Calculated properties

In2GaAs3 (No. 119) by hybrid DFT (HSE06) → theoretical smallest direct gap 0.59 eV, theoretical fundamental gap including spin–orbit effects 0.46 eV, theoretical SOC-corrected minimum direct gap 0.46 eV